DFT results

With DFT (PBEsol), we obtain for a (1 1 0) slab of titanium mononitride (slab thickness = 8.9 Å) a DOS within ~0.2 eV of E_F of 0.386 states/eV per atom. Calculations on a (0 1 0) slab of orthorhombic MnWSi2 (Amm2, No. 38) (slab thickness = 9.0 Å) with DFT (PBEsol) (remark: doubtful) yield a surface energy per unit area of 2.86 J/m^2.